amorphous InGaZnO4 quenched at 3 K/ps, O atom (neighbours Ga at 1.94 Å (which has 5 O), Ga at 1.99 Å (5 O), In at 2.24 Å (5 O), In at 2.30 Å (6 O); 1.74 Å from the defect) at an O vacancy (charge +2; the missing O was bonded to 3 Ga; nearest metals Ga at 1.7 Å, Ga at 2.1 Å, Ga at 2.7 Å, Ga at 2.7 Å and In at 3.3 Å) by r²SCAN with a full core hole (remark: such values missed their lab check; a learned potential made the glass; includes a lasting rearrangement of the glass) => shift in the O K-edge absorption threshold with respect to the same atom without the defect 0.25 eV, shift in the center of gravity of the O K-edge absorption relative to the same atom without the defect 0.14 eV